First-principles data

compound & system & theory & remark & result \\
\hline
α-aluminum(III) oxide & Co-on-Al substitution (CoAl), charge -1, spin 3/2, about C3 symmetry, nucleus: O with 3 Al at 1.81 to 1.92 Å and 1 Co at 1.97 Å, 1.97 Å from the atom with the most spin, mean of 3 alike & r2SCAN on HSE06 geometries & in a test radical the isotropic part was over 25% off the all-electron value & isotropic ¹⁷O hyperfine coupling a -14.8 MHz; axial ¹⁷O hyperfine coupling b (A∥ = a + 2b) -3.29 MHz \\
baddeleyite-type hafnium(IV) oxide & Ba–W defect pair (BaHf–WHf), charge +1, spin 1/2, about C1 symmetry, nucleus: O with 1 O at 2.03 Å and 4 Hf at 2.15 to 2.79 Å, with the most spin & PBEsol on HSE06 geometries & a lower, rearranged state exists & isotropic ¹⁷O hyperfine coupling a -58.0 MHz; axial ¹⁷O hyperfine coupling b (A∥ = a + 2b) -78.1 MHz; quadrupole coupling eQVzz/h of ¹⁷O -6.17 MHz; net spin on the atom (in its Voronoi cell) 0.487 electrons \\